Simulation summary

compound  symmetry  method  result
TiCr  P63/mmc  r²SCAN  reflection dip wavelength λ$_{dip}$ 430 nm; reflectance at the dip 53 %
MgTi$_{2}$V  P4/mmm, no. 123  r²SCAN  computed E$_{g}$ 0.00 eV